{"formula": "B2NP", "sg": "P3m1, No. 156", "case": "neutral V_{B} (3-fold site), 36-atom host supercell", "xc": "DFT-PBEsol", "mean outward relaxation of the nearest neighbours around the defect [angstrom]": 0.366, "maximum host-atom displacement [angstrom]": 0.369}
{"formula": "SnSeS", "sg": "Imma, No. 74", "case": "neutral V_{S}, 24-atom host supercell", "xc": "DFT (r2SCAN)", "mean outward relaxation of the nearest neighbours around the defect [angstrom]": 0.099, "maximum host-atom displacement [angstrom]": 0.439}